BaCdOPo in #186, neutral O vacancy (V_O), 32-atom simulation cell, with respect to the elemental phases by HSE06 (remark: doubtful: it includes the strain energy of another functional's geometry) -> formation energy 3.42 eV
TlCdBr3(010) slab in #62, 6.1 Å slab by HSE06 -> E_vac − E_CBM 2.97 eV
LaYP2 in #166 by PBEsol -> N(E) within ~0.2 eV of E_F 0.121 states/eV per atom, G_VRH 52.19 GPa, Young's modulus (Voigt–Reuss–Hill average) 129.7 GPa, c11 148.3 GPa, c12 43.03 GPa, c13 59.32 GPa
Zr2ZnN in #194 by optPBE-vdW -> N(E) within ~0.4 eV of E_F 0.536 states/eV per atom